Simulation summary

Q: What does HISS give for a Pd substitutional on Hf in m-HfO$_{2}$ (spin-polarized, total moment 0 μB at charge state 0 and 1 μB at charge state -1) (remark: such values missed their lab check)?
A: The vertical emission energy for radiative capture of an electron by the defect in charge state 0 is 2.52 eV and the vertical optical ionization energy, electron to the conduction band, initial charge state -1 is 5.23 eV.

Q: What does DFT-HSE06 give for a substitutional Co dopant in diamond cubic Si (spin-polarized, total moment 2 μB at charge state -1 and 3 μB at charge state -2) (remark: such energies were too low in their lab check)?
A: The vertical emission energy for radiative capture of an electron by the defect in charge state -1 is 0.11 eV, the vertical optical ionization energy, electron to the conduction band, initial charge state -2 is 0.34 eV, the classical (Franck-Condon) emission energy for radiative hole capture at charge -2 is 0.80 eV and the vertical absorption energy for exciting a valence band electron to the defect at charge -1 is 1.04 eV.

Task: estimate the DFT-r2SCAN result for a Cd substitutional on Si in β-Si$_{3}$N$_{4}$ (spin-polarized, total moment 1 μB at charge state +1 and 2 μB at charge state 0) (remark: the spin is unsure; a lower electronic state was found; one charge would lose its carrier to a band; such energies were too low in their lab check).
Answer: vertical emission energy for radiative capture of an electron by the defect in charge state +1 1.87 eV and vertical absorption energy for exciting a valence band electron to the defect at charge +1 3.12 eV